(CH$_3$)$_3$CN on the (110) surface of molybdenum precovered with 9.1 oxygen atoms per nm², A = 1.75 nm² by rev-vdW-DF2 -> net Bader charge on the adsorbate -0.72 e, work function change on adsorption -0.34 eV, highest harmonic wavenumber of the adsorbate 3042 cm-1
non-crystalline SiO$_2$ with 4.1 surface OH groups per square nanometer, MoO2Cl2 adsorbed on a full inhibitor layer of pivalic acid (bound by tBuCOOH + OH* → C5H9O2* + H2O; 2.8 per nm²), less one molecule per cell,, at a gas pressure of 10 Pa, in a 1.45 nm² simulation cell by transition-state theory on HSE06-D3(BJ)//r²SCAN+rVV10 (remark: not checked against measurements; one patch of a glass that a learned potential made; the slab has a lower form; with estimated vibrations) -> log10 of the equilibrium fractional coverage by the intact molecule, ignoring reactions (400 °C) -8.0
amorphous In-Ga-Zn oxide (In:Ga:Zn = 2:2:1), O atom (bonded to 2 In and 1 Ga at 1.92 to 2.18 Å), defect-free, quenched sample 3 by r2SCAN meta-GGA (remark: such values missed their lab check; a learned potential made the glass) -> quadrupole coupling C_Q of ¹⁷O 4.48 MHz, field-gradient asymmetry η 0.42
dissociation of CH$_2$CC* into CH$_2$C* and C* on Mo/N-terminated β-Mo$_2$N(001) by optB88-vdW//rev-vdW-DF2 (remark: the same calculation in rev-vdW-DF2 missed its lab check; the program warned about an electronic state) -> activation barrier from the adsorbed reactant 1.69 eV
RuO on the Ru/Si-terminated CsCl-type RuSi(110) surface by rev-vdW-DF2 -> net Bader charge on the adsorbate -0.42 e, work function change on adsorption (one adsorbate per 0.97 nm²) 0.62 eV, highest harmonic wavenumber of the adsorbate 902 cm-1
CCN adsorbed on Si-terminated CoSi2(111) by optB88-vdW//rev-vdW-DF2 (remark: the same calculation in rev-vdW-DF2 missed its lab check) -> formation energy (against CH4(g), NH3(g) and H2(g)) 4.46 eV
Al$_2$Y (space group #227), random distribution of yttrium vacancies, defect-to-lattice-site ratio 5.9:100, corresponding to 18% of the yttrium positions by DFT (PBEsol) -> typical distance from Y to the nearest Y 3.40 Å, typical distance from Y to the nearest Al 3.14 Å, typical distance from Al to the nearest Al 2.72 Å
am-InGaZnO$_4$, O atom (bonded to 2 In and 1 Ga; 3.24 Å from the defect) at interstitial H (charge -1; as a hydroxyl; nearest metals Zn at 2.2 Å, Ga at 2.4 Å, Ga at 2.6 Å, In at 2.7 Å and Ga at 3.1 Å) by HSE06 on r²SCAN geometries (remark: such values missed their lab check; a learned potential made the glass; the structure isn't a minimum in HSE06; metals trap two of the electrons, and in HSE06 such forms are almost never as stable as charge +1; includes a lasting rearrangement of the glass) -> quadrupole coupling C_Q of ¹⁷O 5.26 MHz